- ZnCd3O4 (Pm-3m): DFT-LDA (remark: doubtful: the cell and its end members may not have kept one structure) energy of mixing from CdO and ZnO in the Fm-3m structure 82.36 meV/atom